Q: What does DFT-HSE06 give for a regular Si-Si bond with added NH near the interface of SiO2 on Si(001) (model 2) (1.9 Å into the Si from interface 1) (remark: one site in one model; shallow levels aren't counted; a lower structure may be missing)?
A: The stable defect charge state q from VBM to CBM of Si is 0.00 e.